Simulation summary

At the a learned potential (on structures that it relaxed and DFT didn't) level, triclinic Ni11Fe2O14 [P-1] (ion: Ni, by: vacancy, directions: 1) shows a Ni vacancy migration barrier along the lowest-energy path (machine-learning potential) of 1.02 eV.